Crystal, Symmetry, Functional, ΔH_mix relative to ScSnGeSbSe5 (P3m1) and ScSnGeSbS5 (P3m1) [meV/atom]
ScSnGeSbSe3S2, P3m1, rVV10, 32.13